ωB97M-V//ωB97X-D3(BJ) predicts that the gas-phase dissociative electron attachment e⁻ + CuCp(NH3) → Cu(NH3)⁻ + Cp (remark: not checked against measurements) has a thermochemical threshold energy at 0 K of 3.02 eV.
B2GP-PLYP-D3(BJ)//ωB97X-D3(BJ) predicts that the gas-phase dissociative ionization e⁻ + AlCl2(OtBu) → AlCl(OtBu) + Cl⁺ + 2 e⁻ (remark: not checked against measurements) has a thermochemical threshold energy at 0 K of 17.86 eV.
r2SCAN-D4//ωB97X-D3(BJ) predicts that the dissociative attachment process e + TaF2(OH) → F⁻ + TaF(OH) in the gas phase (remark: not checked against measurements; a ground state's spin is unsure) has a thermochemical threshold energy at 0 K of 3.23 eV.
r2SCAN-D4//ωB97X-D3(BJ) predicts that gas-phase formation of the bare Sn⁺ ion via e⁻ + Sn(CF3) → Sn⁺ + CF3 + 2e⁻ (remark: not checked against measurements) has a thermochemical threshold energy at 0 K of 9.42 eV.
ωB97M-V//ωB97X-D3(BJ) predicts that the gas-phase ion-pair formation e⁻ + Al(GeH3)Cl2 → AlCl2⁻ + GeH3⁺ + e⁻ (remark: not checked against measurements) has a thermochemical threshold energy at 0 K of 8.44 eV.
CCSD(T)//ωB97X-D3(BJ) gives the gas-phase dissociative ionization e⁻ + AlMe2(SiCl3) → AlMe2⁺ + SiCl3 + 2 e⁻ (remark: not checked against measurements) a thermochemical threshold energy at 0 K of 9.41 eV.
ωB97M-V//ωB97X-D3(BJ) predicts that the gas-phase dissociative ionization e⁻ + MoO2Et → Mo(O)Et + O⁺ + 2 e⁻ (remark: not checked against measurements) has a thermochemical threshold energy at 0 K of 20.43 eV.
r2SCAN-D4//ωB97X-D3(BJ) gives the gas-phase ion-pair formation e⁻ + Fe(acac) → Fe⁺ + acac⁻ + e⁻ (acac: acetylacetonato) (remark: not checked against measurements; a ground state's spin is unsure) a thermochemical threshold energy at 0 K of 8.83 eV.
ωB97M-V//ωB97X-D3(BJ) gives the gas-phase dissociative electron attachment e⁻ + Hf(CF3)(OMe)3 → Hf(CF3)(OMe)2 + OCH3⁻ (remark: not checked against measurements) a thermochemical threshold energy at 0 K of 3.98 eV.
CCSD(T)//ωB97X-D3(BJ) predicts that the SiOCl⁻ + Br dissociation channel of electron attachment to an isolated SiOClBr molecule (remark: not checked against measurements) has a thermochemical threshold energy at 0 K of 0.41 eV.
B2GP-PLYP-D3(BJ)//ωB97X-D3(BJ) gives dissociative ionization of gaseous WO(OH) to WO⁺ + OH + 2e⁻ by electron impact (remark: not checked against measurements) a thermochemical threshold energy at 0 K of 12.70 eV.
PBE0-D3(BJ)//ωB97X-D3(BJ) gives the ionizing electron collision that splits a free SbBr molecule to give Br + Sb⁺ + 2e (remark: not checked against measurements; an atom's spin-orbit lowering may be too small) a thermochemical threshold energy at 0 K of 11.45 eV.
CCSD(T)//ωB97X-D3(BJ) predicts that F⁺ fragment ion production via e⁻ + SiF3Br → SiF2Br + F⁺ + 2e⁻ in the gas phase (remark: not checked against measurements) has a thermochemical threshold energy at 0 K of 24.22 eV.
B2GP-PLYP-D3(BJ)//ωB97X-D3(BJ) predicts that the SiH2F⁻ + I dissociation channel of electron attachment to an isolated SiH2FI molecule (remark: not checked against measurements) has a thermochemical threshold energy at 0 K of 1.92 eV.
B2GP-PLYP-D3(BJ)//ωB97X-D3(BJ) gives the gas-phase dissociative electron attachment e⁻ + SiMeF → SiMe + F⁻ (remark: not checked against measurements) a thermochemical threshold energy at 0 K of 2.91 eV.
CCSD(T)//ωB97X-D3(BJ) gives the gas-phase DEA channel InH3(py) + e⁻ → H⁻ + InH2(py) (py: pyridine) (remark: not checked against measurements) a thermochemical threshold energy at 0 K of 2.43 eV.
r2SCAN-D4//ωB97X-D3(BJ) gives the gas-phase dissociative ionization e⁻ + SnCl3(OiPr) → SnCl2(OiPr) + Cl⁺ + 2 e⁻ (remark: not checked against measurements) a thermochemical threshold energy at 0 K of 16.51 eV.
r2SCAN-D4//ωB97X-D3(BJ) gives Cl⁺ fragment ion production via e⁻ + HfCl3(O2CH) → HfCl2(O2CH) + Cl⁺ + 2e⁻ in the gas phase (remark: not checked against measurements) a thermochemical threshold energy at 0 K of 18.23 eV.
B2GP-PLYP-D3(BJ)//ωB97X-D3(BJ) predicts that the gas-phase dissociative ionization e⁻ + InH2(tBu) → InH2⁺ + tBu + 2 e⁻ (remark: not checked against measurements) has a thermochemical threshold energy at 0 K of 8.89 eV.
B2GP-PLYP-D3(BJ)//ωB97X-D3(BJ) gives the gas-phase dissociative electron attachment e⁻ + HfCpH3 → HfCpH2 + H⁻ (remark: not checked against measurements) a thermochemical threshold energy at 0 K of 2.79 eV.
r2SCAN-D4//ωB97X-D3(BJ) predicts that the gas-phase dissociative ionization e⁻ + tBuCl → tBu + Cl⁺ + 2 e⁻ (parent molecule: tert-butyl chloride) has a thermochemical threshold energy at 0 K of 16.40 eV.
B2GP-PLYP-D3(BJ)//ωB97X-D3(BJ) predicts that Cl⁺ fragment ion production via e⁻ + WF5Cl → WF5 + Cl⁺ + 2e⁻ in the gas phase (remark: not checked against measurements) has a thermochemical threshold energy at 0 K of 16.21 eV.
r2SCAN-D4//ωB97X-D3(BJ) gives the gas-phase dissociative ionization e⁻ + GeOCl → GeCl + O⁺ + 2 e⁻ (remark: not checked against measurements) a thermochemical threshold energy at 0 K of 17.98 eV.
B2GP-PLYP-D3(BJ)//ωB97X-D3(BJ) predicts that the gas-phase ion-pair formation e⁻ + Si(nPr)(OMe)3 → Si(nPr)(OMe)2⁺ + OCH3⁻ + e⁻ (remark: not checked against measurements) has a thermochemical threshold energy at 0 K of 9.43 eV.